At the PBEsol on rescaled r2SCAN geometries level, cleavage along a (0001) plane doped with Li at Ru sites in hexagonal ruthenium (space group P6_3/mmc, no. 194) (3.95 Li per nm² or 1 per 4 primitive cells of the plane, neutral cell, cut between atomic planes 2.13 Å apart) (remark: not checked against measurements) shows a W_sep(with Li) − W_sep(pure) per Li atom for rigid cleavage of -1.23 eV, a critical stress σc for rigid cleavage, estimated at the r²SCAN peak-stress opening of 36.1 GPa and a relative change in peak traction compared with the pure crystal, estimated at the r2SCAN peak opening of -14.3 %. According to harmonic transition-state theory on optB88-vdW//rev-vdW-DF2, C2H6(a) → C2H5(a) + H(a) on HfN(100)-Hf/N (remark: the same calculation in rev-vdW-DF2 missed its lab check on barriers; the program warned about an electronic state) has a decadic logarithm of the forward rate coefficient in s⁻¹ at 200 °C of 0.0, a decadic logarithm of the forward rate coefficient in s⁻¹ at 300 °C of 2.0, a decadic logarithm of the forward rate coefficient in s⁻¹ at 400 °C of 3.5, a log10 of the reverse rate constant in s⁻¹ at 300 °C, per site at unit coverages of -1.2 and a log10 of the reactive sticking probability at 300 °C of -9.7. At the r2SCAN level, an O atom (bonded to 1 In and 2 Ga; 3.79 Å from the defect) at interstitial H (charge +1; as a hydroxyl; nearest metals Ga at 2.4 Å, In at 2.7 Å, In at 2.8 Å, Ga at 3.1 Å and Ga at 3.3 Å) in amorphous In-Ga oxide (In:Ga = 1:1) (remark: not checked against measurements; a learned potential made the glass; without the cell's charged background, about 0.2 eV higher per unit of positive charge; with the core hole its sign may differ) shows an O 1s BE shift (initial state only) vs. mean O BE of the defect-free film of 0.30 eV and an initial-state O 1s core-level binding energy shift relative to the same atom in the defect-free structure of 0.12 eV. At the r2SCAN with HSE06 band edges + a hydrogenic model with r2SCAN's band mass level, the point defect B_i in bixbyite indium oxide (remark: a lower state may be missing; an unsure finite-size correction; the host's gap may be too narrow) shows a (3+/2+) CTL above the VBM of 2.38 eV and a (3+/2+) CTL below the CBM of 0.23 eV. At the r2SCAN level, N-doped amorphous In-Ga-O (one N_O, In:Ga = 3:1) (charge +1, as N bonded to an O, with O bonded to In at 2.09 Å, and N bonded to Ga at 1.96 Å, In at 2.12 Å, In at 2.18 Å) (remark: a learned potential made the glass) shows a d(O–N) of 1.447 Å, a highest harmonic frequency from a partial Hessian of the defect atoms only of 905 cm⁻¹, a Bader charge on that O atom of -0.85 e and a Bader charge on that N atom of -0.88 e. At the r2SCAN+rVV10 level, the reaction C2H3O2* → CH3* + CO2 at a full inhibitor layer of acetic acid (bound by AcOH → C2H3O2* + ½ H2; 6.8 per nm²) on clean Co(0001) (1.47 nm² cell) (remark: this method missed its lab check on layers' densities and losses; other bonds change too) shows an activation energy barrier of 2.37 eV, a reaction energy with products adsorbed of 1.44 eV, a reaction energy with products at infinite separation of 1.48 eV and a desorption energy of the gaseous by-product of 0.04 eV. According to ωB97M-V//ωB97X-D3(BJ), the gas-phase dissociation SnCl(OH)3 → SnCl(OH)2 + OH (remark: not checked against measurements) has a 0 K bond dissociation energy of 3.68 eV. At the transition-state theory on optB88-vdW//r2SCAN+rVV10 (no better than guessing on published processes) level, the initial uptake of (cyclopentadienyl)tris(dimethylamido)hafnium after the inhibitor trimethoxy(propyl)silane (100 Pa; a layer with a one-molecule gap in each cell wherever it stays) on clean Ru(0001) compared with amorphous HfO2 with an OH density of 6.7 nm⁻² (precursor at 10 Pa) (remark: r2SCAN+rVV10 missed its lab check on sticking probabilities; first steps on ideal surfaces, not a film's selectivity; one patch of a glass that a learned potential made; this approach missed its lab check on selectivity; uptake on Ru(0001) may be too high) shows a log10(R_Ru(0001)/R_HfO2) for uptake at 150 °C of 12.5.